Simulation summary

V3Ta4 in R-3
functional: PET-OMAD-S (machine-learned potential)
lowest ω_opt(Γ) (< 0 if imaginary): 78.50 cm^-1

HfVN2 in Pmmn
functional: MS2
remark: not the ground state; doubtful: it includes the strain energy of another functional's geometry
formation energy from the elements: -1.43 eV atom⁻¹

Cu2HgZrS2Te2 in C2
functional: GGA-PBEsol
formation energy from the elements: -0.44 eV atom⁻¹

Ga3AlAs3Sb in R3m, -1.2% biaxial strain in the (0001) plane
functional: N12
theoretical band gap: 0.00 eV

Ag3Mn3VTe8 in R-3m
functional: PET-OMat-S (machine-learned potential)
lowest ω_opt(Γ) (< 0 if imaginary): 23.83 cm^-1

lead(II) selenide in P63mc
functional: rev-vdW-DF2
shear modulus (VRH average): 11.79 GPa
Hill-averaged Young's modulus: 30.23 GPa
single-crystal elastic constant C11: 50.00 GPa
single-crystal elastic constant C12: 22.76 GPa
single-crystal elastic constant C13: 14.99 GPa
single-crystal elastic constant C33: 22.96 GPa
measured: PbSe (Fm-3m): shear modulus = 25.4 GPa, Young's modulus = 64.3 GPa (polycrystal, resonant ultrasound spectroscopy)

LaFeC2 in Cc
functional: r2SCAN+rVV10
remark: doubtful: it includes the strain energy of another functional's geometry
formation energy from the elements: -0.25 eV atom⁻¹

Ru6PtNi2 in P-3m1
functional: LDA (VWN)
theoretical band gap: 0.00 eV